DFT results

We ran r²SCAN on an excess Si atom in non-crystalline Ru37Ta37N26 (largest-void insertion with ionic relaxation, mean of the per-site values) (remark: this method missed its lab check; a learned potential made the glass; other atoms move most in some hops; single hops understate the barrier to diffusion) and found that its lowest single-hop migration barrier is 1.09 eV and its solution energy at the saddle point of the lowest-barrier hop, relative to bulk Si is 1.66 eV.
We ran optB88-vdW//rev-vdW-DF2 on the reaction Ir(Me-amd)* → Ir(CH3NC(CH3)NCH2)* + H* on Al/Ir-terminated IrAl(110) (Me-amd: N,N'-dimethylacetamidinate) (remark: this method puts whole depositions too far uphill) and found that its reaction energy E_rxn, non-interacting separate adsorbates is -0.22 eV.